compound	symmetry	case	method	remark	result
Ca3Cd4	Immm	-	r²SCAN	-	bulk modulus 33 GPa
La2Y2Al3Ga	P-4m2	-	revTPSS	doubtful: it includes the strain energy of another functional's geometry	energy of mixing from LaYAl2 and LaYGa2 in the Fm-3m structure 5.655 meV/atom
LaAuGe	P-6m2	-	PBEsol+D3(BJ)	-	density of states within about 0.2 eV of the Fermi level 0.692 states/eV per atom; mean Fermi velocity 2.993 10⁵ m/s
NbSn2S6	C2/m	-	SOGGA	doubtful: it includes the strain energy of another functional's geometry	formation energy -0.59 eV per atom
CoPTe	Pmn21	-	GGA-PBEsol	-	volume 16.5 Å³ per atom
MgPb2Se3	P-3m1	neutral Pb-on-Se antisite (site 4 of 4), 48-atom cell	r²SCAN	doubtful: the moment doesn't fit the electron count, so bands are partly filled on this k-mesh	net spin moment of the cell 1.778 μB; largest spin moment on one atom 0.545 μB
MgScPt	-	film, in (001) orientation,, thickness ≈ 8 Å, indices referred to the ordered cell, Ti substituted for the outermost Sc	HSE	-	density of states within about 0.2 eV of the Fermi level 0.652 states/eV per atom
RhCo	-	film, in (110) orientation,, t_film ≈ 9 Å, surface ∥ parent {100}_cubic, outermost Co → Ni	GGA-PBEsol	doubtful	density of states within about 0.2 eV of the Fermi level 1.685 states/eV per atom
HfGeO4	Cmmm	neutral antisite hafnium on the germanium sublattice, periodic cell with 24 atoms	AM05	-	computed widest gap near the Fermi level 2.042 eV; computed gap between filled and empty levels 2.042 eV
SrZrO3	C2/c	(001) face, 11.1-Å-thick slab	optB88-vdW	-	ionization energy 5.12 eV
La3CuN3	P4/mmm	-	r²SCAN+SOC	-	density of states within about 0.4 eV of the Fermi level 0.216 states/eV per atom
six-layer hexagonal BaRuO3	-	-	r²SCAN+rVV10	-	formation energy -2.08 eV per atom